First-principles data

Within r2SCAN+rVV10, monoclinic potassium nickel titanium selenide (K2NiTiSe4) in No. 15 is found to have a net magnetization of 0.00 μ_B/atom.